DFT results

Calculations on Au<sub>6</sub>AgMg<sub>5</sub> (No. 71) with r2SCAN yield an average imaginary part of the interband relative permittivity (800–2500 nm) of 29.
Calculations on AuYLa (No. 38) with r2SCAN yield an average imaginary part of the interband relative permittivity (800–2500 nm) of 36.
Calculations on RuDyAsO (No. 129) with r2SCAN yield an average imaginary part of the interband relative permittivity (800–2500 nm) of 4.7.
Calculations on GaTi<sub>4</sub>Ge<sub>7</sub> (No. 119) with r2SCAN yield an average imaginary part of the interband relative permittivity (800–2500 nm) of 36.
Calculations on Zn<sub>3</sub>Au<sub>2</sub>Cu (No. 65) with r2SCAN yield an average imaginary part of the interband relative permittivity (800–2500 nm) of 19.
With r2SCAN, we obtain for PaO2 (Fm-3m) an average imaginary part of the interband relative permittivity (800–2500 nm) of 16.
With r2SCAN+rVV10, we obtain for Sn<sub>2</sub>AsSe (No. 141) an average imaginary part of the interband relative permittivity (800–2500 nm) of 18.
With r2SCAN, we obtain for CuRh<sub>4</sub>Ti<sub>3</sub> (No. 166) an average imaginary part of the interband relative permittivity (800–2500 nm) of 34.
With r2SCAN, we obtain for Sn<sub>9</sub>MgLa<sub>2</sub> (No. 123) an average imaginary part of the interband relative permittivity (800–2500 nm) of 80.
With r2SCAN, we obtain for Ru<sub>2</sub>La<sub>2</sub>Si<sub>2</sub>B (No. 12) an average imaginary part of the interband relative permittivity (800–2500 nm) of 21.
With r2SCAN+rVV10, we obtain for ordered AgTe<sub>0.5</sub>Se<sub>0.5</sub> (No. 8) an average imaginary part of the interband relative permittivity (800–2500 nm) of 6.1.
Calculations on Nb<sub>7</sub>SrO<sub>9</sub> (No. 123) with r2SCAN yield an average imaginary part of the interband relative permittivity (800–2500 nm) of 18.
Calculations on SnAu<sub>6</sub>AgBa<sub>2</sub> (No. 12) with r2SCAN yield an average imaginary part of the interband relative permittivity (800–2500 nm) of 39.
Calculations on RhCa<sub>2</sub>Ge<sub>2</sub> (No. 127) with r2SCAN yield an average imaginary part of the interband relative permittivity (800–2500 nm) of 17.
With r2SCAN, we obtain for La2MgCoSn (P4/mmm) an average imaginary part of the interband relative permittivity (800–2500 nm) of 41.
Calculations on Co2Sn3 (P63/mmc) with r2SCAN yield an average imaginary part of the interband relative permittivity (800–2500 nm) of 36.
With r2SCAN, we obtain for Sc<sub>4</sub>GeTe<sub>2</sub>S (No. 10) an average imaginary part of the interband relative permittivity (800–2500 nm) of 8.6.
With r2SCAN, we obtain for Au<sub>2</sub>Pd<sub>3</sub>Mg (No. 189) an average imaginary part of the interband relative permittivity (800–2500 nm) of 31.
With r2SCAN, we obtain for AlHfRu<sub>2</sub> (No. 123) an average imaginary part of the interband relative permittivity (800–2500 nm) of 10.
With r2SCAN, we obtain for Os<sub>2</sub>Lu<sub>2</sub>Si<sub>2</sub>C (No. 12) an average imaginary part of the interband relative permittivity (800–2500 nm) of 18.
With r2SCAN, we obtain for GaTi<sub>4</sub>C<sub>3</sub> (No. 194) an average imaginary part of the interband relative permittivity (800–2500 nm) of 26.
With r2SCAN, we obtain for ordered W<sub>0.625</sub>Mo<sub>0.375</sub> (No. 123) an average imaginary part of the interband relative permittivity (800–2500 nm) of 20.
Calculations on Zr6C4As (Cmcm) with r2SCAN yield an average imaginary part of the interband relative permittivity (800–2500 nm) of 28.
Calculations on Pt<sub>5</sub>LaSi<sub>3</sub> (No. 63) with r2SCAN yield an average imaginary part of the interband relative permittivity (800–2500 nm) of 28.